Computed values

When Fr2Ni3S4 in Fmmm, #69 is calculated with DFT (PBEsol), the formation energy is -0.77 eV/atom.

We ran SevenNet-0 (machine-learned potential) on Cs4RbCuSb2 in R-3m and found that its formation energy is -0.32 eV/atom.

We ran HSE06 hybrid DFT on CuSn2 in Fm-3m (remark: doubtful: it includes the strain energy of another functional's geometry) and found that its formation energy is 0.06 eV/atom.

When O6SnTa2 in C2/m, #12 is calculated with OFR2 (remark: doubtful: it includes the strain energy of another functional's geometry), the formation energy is -2.49 eV/atom.

We ran SG4 on CsGeS5Ta in P-1, #2 (remark: doubtful: it includes the strain energy of another functional's geometry) and found that its formation energy is -0.84 eV/atom.

When Y2Sc2BiTe3 in Cmmm is calculated with DFT (PBEsol), the formation energy is -1.15 eV/atom.

When LiNaNbTaTe4 in C2/m, #12 is calculated with DFT (PBEsol), the formation energy is -0.61 eV/atom.

When SSe11Sn6 in Cm, #8 is calculated with r2SCAN+D3(BJ), the formation energy is -0.45 eV/atom.